Computed values

Ca4Ta4SO13 (P1) (close pair) was studied in vdW-DF3-opt2 (remark: doubtful: it includes the strain energy of another functional's geometry), where its pair interaction energy E_int (negative values indicate attraction) equals -0.523 eV.
Within r2SCAN, a (11-20) slab of PdNiF6 (R-3, #148) (slab thickness = 4.9 Å) is found to have a net spin moment of 0.2 μB/atom.
Within r2SCAN, NbMo2Pt2Si6 (Cm, #8) is found to have a volume of 14 A^3/atom.
The (10-10) surface of TaNiSi (P-62m) (10.6 Å film) was studied in PBEsol, where its workfunction equals 4.0 eV.
Within MS0, a (100) slab of MgTl2Cl4 (C2/m, #12) (slab thickness = 11.6 Å) is found to have an E_vac − E_VBM of 6.5 eV.
A (001) film of Hf2Pd2Au (about 10 Å thick (on the ordered crystal's own axes)) was studied in r2SCAN, where its density of electronic states g(E) within roughly 0.2 eV on either side of the Fermi level equals 0.624 states/eV per atom.
NbIr3 (P63/mmc, #194) was studied in rev-vdW-DF2, where its density of electronic states g(E) within roughly 0.2 eV on either side of the Fermi level equals 0.378 states/eV per atom.
Mn2Zr2CGe2 (I4/mmm, #139) was studied in PBEsol, where its density of electronic states g(E) within roughly 0.2 eV on either side of the Fermi level equals 0.644 states/eV per atom, its near-E_F spin polarization equals -12.94 %, its G_VRH equals 105.7 GPa, its Young's modulus (Voigt–Reuss–Hill average) equals 264.7 GPa, its C11 equals 348.4 GPa and its C12 equals 141.3 GPa.
A (110) slab of Ga8Sn (I4/mmm, #139) (slab thickness = 12.3 Å) was studied in LDA, where its surface energy σ equals 0.7 J m-2.
Within LDA, Ba2Mg2Au2SiGe3 (C2, #5) is found to have a density of electronic states g(E) within roughly 0.4 eV on either side of the Fermi level of 0.285 states/eV per atom.
SrMgGe3 (Cmcm, #63) was studied in r2SCAN (remark: doubtful: it includes the strain energy of another functional's geometry), where its formation energy from the elements equals -0.3 eV atom⁻¹.
Within LDA, Zr2Ti6Si7Ge (Cm) is found to have a density of electronic states g(E) within roughly 0.4 eV on either side of the Fermi level of 0.409 states/eV per atom.
Br substituting for O in Zn2SiO4 (I-42d) (1 in 16) was studied in TM (remark: doubtful: it includes the strain energy of another functional's geometry), where its energy of substitution equals 4.8 eV.
Ni5Si (Pmmn, #59) was studied in PBEsol, where its bulk modulus K equals 239 GPa.
A (010) slab of Ag2TeS2Se (Cmc21, #36) (slab thickness = 4.2 Å) was studied in HISS, where its theoretical minimum vertical band gap equals 2.878 eV.
Within EAM (force field), Ti4W (P21/m) is found to have a lowest zone-center optical phonon frequency (negative if imaginary) of 74.09 cm-1.
Within MACE-MPA-0 (machine-learned potential), tellurium replacing antimony (site 4 of 5) in Al6AsSb5 (Cm, #8) (1/30 substitution) is found to have an energy of substitution of -0.2 eV.
Within MS-B86bl, a (110) slab of VNi (P4/mmm, #123) (slab thickness = 10.6 Å) is found to have a workfunction of 4.2 eV.
Within LDA, bismuth replacing germanium in chalcopyrite zinc germanium arsenide (I-42d, #122) (1/8 substitution) (remark: doubtful: it includes the strain energy of another functional's geometry) is found to have an energy of substitution of 1.2 eV.
Within r2SCAN+SOC, a (110) slab of Heusler TiRu2Si (slab thickness = 14.7 Å) is found to have a surface energy σ of 2.7 J m-2.
Within r2SCAN, the (11-20) surface of Sn3P4 (R-3m) (10.2 Å film) is found to have a workfunction of 4.6 eV.
BaSr2CrF8 (P-1, #2) was studied in PBEsol, where its G_VRH equals 22.66 GPa, its Young's modulus (Voigt–Reuss–Hill average) equals 58.33 GPa, its largest atomic spin magnetic moment equals 3.167 μB, its Poisson's ratio (Voigt–Reuss–Hill average) equals 0.287, its polycrystalline longitudinal sound velocity equals 4.164 km s⁻¹ and its shear sound speed (polycrystalline) equals 2.276 km s⁻¹.
Within LDA, a (100) slab of InGaSSe (Pmn21, #31) (slab thickness = 7.7 Å) is found to have a surface energy σ of 0.6 J m-2.
Within r2SCAN, the (11-20) surface of Zr2ZnN (R-3m) (9.8 Å film) is found to have a workfunction of 3.2 eV.
Zirconium replacing hafnium in Hf2CSn (R-3m, #166) (1/14 substitution) was studied in r2SCAN+D3(BJ)-ATM (remark: doubtful: it includes the strain energy of another functional's geometry), where its energy of substitution equals -0.1 eV.
Within HSE06, phosphorus replacing selenium in KCuSe (P63/mmc, #194) (1/8 substitution) (remark: doubtful) is found to have a theoretical maximum bandgap in the neighbourhood of the Fermi energy of 1.232 eV.
The (100) surface of PtCu3 (I4/mmm) (5.6 Å film) was studied in PBEsol, where its workfunction equals 5.0 eV.
FePd2Au (P4/mmm, #123) was studied in PBEsol, where its net spin moment equals 0.9 μB/atom.
A neutral molybdenum vacancy defect in Hf2MoFe3 (R-3m, #166) (supercell size: 24 atoms) was studied in r2SCAN (remark: not the ground state), where its average outward displacement of the defect's nearest neighbors equals -0.071 Å and its largest displacement of a host atom equals 0.071 Å.
Within r2SCAN, InAl2P2Sb (I-4m2, #119) is found to have an electron effective mass of 0.38 mₑ.
Within rVV10, As substituting for S (next to 3 Pt) in ZrPt2S2Se4 (P3m1) (12.5% As) is found to have a density of electronic states g(E) within roughly 0.4 eV on either side of the Fermi level of 0.205 states/eV per atom.
Within PBEsol, InGaAsSb (Cm, #8) is found to have a theoretical band gap of 0.0 eV.